DFT results

Sc3Al in P6_3/mmc, hexagonal | DFT (r2SCAN) | modulus of rigidity: 45 GPa | Young modulus: 111 GPa
Ir6BeZnGa4 (001) surface in P4mm, tetragonal | DFT (r2SCAN) | γ_surf: 2.05 J/m2
Ta6Ru6AsTe23 in Cm, monoclinic | DFT (r2SCAN) | volume per atom: 27.8 A^3/atom
CaMgAlPN4 in P3_1, trigonal | DFT (r2SCAN) | modulus of rigidity: 106 GPa | Young modulus: 260 GPa
TlNiCo2S6 in P-31m, (0001) surface, slab: large | the study of adsorption in BEEF-vdW (on RPBE's structures) | BEEF-vdW ensemble uncertainty in the H adsorption energy: 0.09 eV | Bayesian error estimate for the CO adsorption energy (BEEF-vdW): 0.11 eV | BEEF-vdW error estimate for the adsorption energy of H relative to that of CO: 0.13 eV
BaHfN2 (0001) surface in R-3m, rhombohedral | DFT (r2SCAN) | ionization potential (IP): 1.56 eV
Mo3Zn (310) surface in Pm-3n, cubic | DFT (r2SCAN) | work function Φ: 4.38 eV
Zr5Pt2In4 (211) surface in Pnnm, orthorhombic | DFT (r2SCAN) | γ_surf: 1.52 J/m2
Ba3SrAl8 in R3m | DFT (r2SCAN) | modulus of rigidity: 35 GPa | Young modulus: 83 GPa
AgW13Te4Se22 in R3, rhombohedral | r2SCAN+rVV10 | modulus of rigidity: 25 GPa | Young modulus: 60 GPa
SrO2 in I4/mmm, tetragonal | DFT (r2SCAN) | εs: 12.3
Ba2PdH4 in P21/c, (110) surface | r2SCAN+rVV10 | γ_surf: 0.62 J/m2